Calculated properties

compound	symmetry	case	method	remark	result
zincblende aluminum arsenide	F$\bar{4}$3m	titanium substituting for aluminum ($\mathrm{Ti_{Al}}$), net magnetization 1 μB (q = 0), 2 μB (q = -1)	DD-r2SCAN	such values missed their lab check	spectral width of the emission at T = 0 K (e⁻ capture, initial q = 0) 0.15 eV; FWHM at 0 K of the luminescence from hole capture by a centre of charge -1 0.15 eV
Si (silicon)	Fd$\bar{3}$m	Ca interstitial at the 90° Shockley partial dislocation, Burgers vector 1/6⟨112⟩, line along ⟨110⟩, glide plane (111), core structure: glide set, with the single-period reconstruction, one defect per 15.4 Å of line	r²SCAN	-	nearest-neighbor distance of Ca at the dislocation core, charge state +2 2.76 Å; net atomic charge of Ca at the dislocation core from Löwdin population analysis, charge state +2 1.76 e; distance from the dislocation core center to the most stable site, q = +2 3.3 Å; excess Voronoi volume, in the undecorated dislocation core, of the lowest-energy site for defect charge +2 1.2 %
beta-Ga2O3	C2/m	Fe on Ga's site next to Zn on Ga's site, charge +2, spin 3, on the Ga site with 4 O at a mean 1.84 Å and the Ga site with 6 O at a mean 2.00 Å, about C1 symmetry, nucleus: Ga with 4 O at 1.82 to 1.87 Å, 6.59 Å from the atom with the most spin	r2SCAN on HSE06 geometries	the ground state is unsure; the isotropic part lacks core polarization; in a test radical the isotropic part was over 25% off the all-electron value	gallium-69 contact hyperfine constant -12.8 MHz; dipolar hyperfine coupling T(⁶⁹Ga) (A∥ = A$_{iso}$ + 2T) 0.25 MHz
C-type Dy2O3	-	Ru on Dy's site, on the 8a site with 6 O neighbours at a mean 2.28 Å	r2SCAN with HSE06 band edges	such peaks were too low in GaN	free-to-bound emission peak (radiative hole capture, initial q = 0) 2.23 eV
gaseous SiH(NiPr2)	-	name: (diisopropylamido)hydridosilicon	binary-encounter-Bethe (BEB) theory on G0W0 levels//ωB97X-D3(BJ)	not checked against measurements	70 eV total electron ionisation (EI) cross-section 24.0 Å²; 100 eV total electron ionisation (EI) cross-section 23.0 Å²; 200 eV total electron ionisation (EI) cross-section 17.9 Å²; 500 eV total electron ionisation (EI) cross-section 10.3 Å²; 1000 eV total electron ionisation (EI) cross-section 6.20 Å²
gas-phase ion-pair formation e⁻ + WO2H(OiPr) → WO2(OiPr)⁺ + H⁻ + e⁻	-	-	CCSD(T)//ωB97X-D3(BJ)	not checked against measurements; some of this molecule's thresholds have a large triples correction	thermochemical onset at 0 K 11.20 eV
amorphous oxide with a metal composition of In:Ga:Zn = 2:1:2	-	O atom (bonded to 2 In and 1 Zn; to 2 In, 1 Ga and 1 Zn without the defect; 3.11 Å from the defect) at interstitial H (charge -1; as H on metal; nearest metals Ga at 1.6 Å, Ga at 1.9 Å, Zn at 3.1 Å, In at 3.1 Å and Ga at 3.4 Å)	r²SCAN	not checked against measurements; a learned potential made the glass; usually not the lowest form at this charge; includes a lasting rearrangement of the glass; without the cell's charged background, about 0.2 eV higher per unit of positive charge; with the core hole its sign may differ	O 1s binding energy shift in the initial-state approximation, relative to the O mean in the pristine film -0.83 eV; ΔE$_B$(O 1s, initial state) with respect to the same site in the defect-free cell -0.64 eV
HfSiO4	I41/amd	Al on Si's site next to F on O's site, charge -1, spin 1/2, about Cs symmetry, nucleus: Hf with 7 O at 2.14 to 2.32 Å and 1 F at 2.23 Å, with the most spin	r2SCAN on HSE06 geometries	this charge is never the stable one	Voronoi atomic spin population ρ 0.584 electrons
the reaction HfH(cyclo[CCHCHCHCH])Cp(NH)* → HfH(cyclo[CCHCHCHCH])(Cp)* + NH* on Hf/N-terminated HfN(100)	-	-	r2SCAN+rVV10//rev-vdW-DF2	this method puts whole depositions too far uphill	reaction energy at infinite separation of the adsorbed species 1.52 eV
vitreous SnO$_2$	-	one Kr atom, at one cell's bottleneck, in a ring of 5 Sn and 5 O atoms, centred 1.62 Å from the nearest atom of the undisturbed glass, closest contact Kr to O 2.47 Å	r2SCAN+rVV10	a learned potential made the glass; bonds of the glass change	diffusion jump length λ 5.7 Å; largest net atomic displacement in the glass network on barrier crossing 0.8 Å; activation energy for that single hop out of the shallower well (coarser computational settings) 0.61 eV; activation energy for that single hop out of the deeper well (coarser computational settings) 3.35 eV
the aqueous cleavage of the Si-N bond of Si(CH3)(OH)2-NHSiH3 (a cluster model of SiCN) by OH⁻ with N(CH3)4⁺	-	3 further explicit waters, etchant at 1 mol/L, its parts already together, associative path	ωB97M-V/C-PCM//B3LYP-D4	this method missed its lab check; the change with temperature is unreliable; ωB97M-V's Si-N barriers are far below those from measured etch rates	log₁₀(k$_{TST}$/s⁻¹) per bond (80 °C, [preassociated etchant] = 1 M) 2.9
gaseous Zr(OtBu)2	-	name: bis(tert-butoxo)zirconium	G0W0@ωB97X-D3(BJ)//ωB97X-D3(BJ)	not checked against measurements; spin-contaminated	binding energy of occupied level 7 counted down from the HOMO, degenerate levels counted once 13.5 eV; binding energy of occupied level 8 counted down from the HOMO, degenerate levels counted once 14.1 eV; binding energy of occupied level 9 counted down from the HOMO, degenerate levels counted once 15.5 eV; binding energy of occupied level 10 counted down from the HOMO, degenerate levels counted once 15.9 eV; binding energy of occupied level 11 counted down from the HOMO, degenerate levels counted once 18.2 eV; binding energy of occupied level 12 counted down from the HOMO, degenerate levels counted once 18.5 eV
beta-Si3N4	P63/m	Ti on Si's site next to a vacancy of N, on the N site with 3 Si neighbours at a mean 1.74 Å, net spin 1 μB at charge -2 and 2 μB at charge -3	HSE	the spin is unsure; such values missed their lab check	FWHM at 0 K of the luminescence from hole capture by a centre of charge -3 0.53 eV
baddeleyite (zirconia)	-	magnesium substituting for zirconium next to fluorine substituting for oxygen ($\mathrm{Mg_{Zr}}$–$\mathrm{F_{O}}$), charge -1, on the O site with 3 Zr at 2.05 to 2.16 Å, atom: F with 1 Mg at 2.17 Å, 2 Zr at 2.17 to 2.26 Å and 4 O at 2.57 to 2.78 Å, part of the defect	HSE06 ΔSCF on r2SCAN geometries	such values missed their lab check, which had only other elements	ΔE$_B$(F 1s) relative to F_O (q = +1) -0.98 eV
wurtzite GaN	P63mc	B on Ga's site next to Fe on Ga's site, charge +1, spin 3, about C1 symmetry, nucleus: N with 3 Ga at 1.93 Å, 3.83 Å from the atom with the most spin	PBEsol on HSE06 geometries	a state with opposed spins is lower; not HSE06's ground state	isotropic hyperfine parameter A$_{iso}$ of ¹⁴N 3.40 MHz; ¹⁴N dipolar HFCC A$_{dip}$ (A∥ = A$_{iso}$ + 2A_dip) 4.72 MHz; ¹⁴N quadrupole coupling constant e²qQ/h 2.89 MHz; Voronoi atomic spin population ρ 0.621 electrons
reaction Ru(EtCp)* + H* → Ru* + EtCpH* on Al/Ru-terminated RuAl(110)	-	EtCpH: 1-ethylcyclopentadiene	RPBE//rev-vdW-DF2	DFT didn't follow the whole path	barrier height from the separately adsorbed reactants 2.61 eV